DFT results

Within HSE06, argyrodite Li₆O(PO₄)Br is found to have a theoretical E_gap of 7.06 eV. Within HSE06, monoclinic Ba₂CaP₂ in P2₁/c is found to have a theoretical E_gap of 2.18 eV. Within r2SCAN+rVV10, monoclinic Fe₅Ge₂ in C2/m is found to have a theoretical E_gap of 0.00 eV. Within DD-r2SCANH with spin-orbit coupling, monoclinic AgMgGaSe₃ in Cm is found to have a theoretical E_gap of 1.63 eV.